Computed values

Formula	Space group	Case	Method	Result
SrPtGe3	I4mm	+3.6% uniaxial strain along [001]	DFT (r2SCAN)	electronic DOS in a window of about ±0.2 eV centered on the Fermi energy 0.305 states/eV per atom; energy relative to the unstrained structure 6.839 meV/atom; applied uniaxial stress (σ > 0 for tension) 3.171 GPa
D022 vanadium trialuminide	-	(110) in-plane biaxial strain of -0.5%	DFT (LDA)	electronic DOS in a window of about ±0.2 eV centered on the Fermi energy 0.240 states/eV per atom; mean Fermi velocity ⟨vF⟩ 2.061 10⁵ m/s; energy relative to the unstrained structure 0.776 meV/atom; average in-plane stress (σxx + σyy)/2 (tensile > 0) -1.809 GPa
YAu2Ga2	I4/mmm	-	optB88-vdW	electronic DOS in a window of about ±0.2 eV centered on the Fermi energy 0.441 states/eV per atom
Nb1 Ru3 Si4	R3	-	optB88-vdW	electronic DOS in a window of about ±0.2 eV centered on the Fermi energy 0.539 states/eV per atom
Mn1 Ti4	I4/m	-	vdW-DF-C09	electronic DOS in a window of about ±0.2 eV centered on the Fermi energy 1.204 states/eV per atom
Cr1 O2 S3 Sb2	I4/mmm	-	DFT (LDA)	electronic DOS in a window of about ±0.2 eV centered on the Fermi energy 0.573 states/eV per atom; DOS spin polarization near EF 28.58 %; largest atomic spin magnetic moment 3.012 Bohr magnetons
Hf1 La1 Ni2	Amm2	-	DFT (LDA)	electronic DOS in a window of about ±0.2 eV centered on the Fermi energy 0.800 states/eV per atom; mean Fermi velocity ⟨vF⟩ 3.375 10⁵ m/s
Cu1 N1 Pd1 Sr2	P4/mmm	-	MS-B86bl	electronic DOS in a window of about ±0.2 eV centered on the Fermi energy 0.213 states/eV per atom